Computed values

r2SCAN meta-GGA run on Sr₂TeH₂ (space group I4/mmm), substitutional selenium on the tellurium site, 1/9 substitution finished: energy of substitution = -0.33 eV
DFT (PBEsol) run on YCoRuGe₂ (space group I4̄m2), (1 0 0) face, 4.0-Å-thick slab finished: E_vac − E_F = 4.42 eV